Computed values

## W2Mo2SeTe7 [Pm]
rev-vdW-DF2 results
density of states within about 0.4 eV of the Fermi level: 0.323 states/eV per atom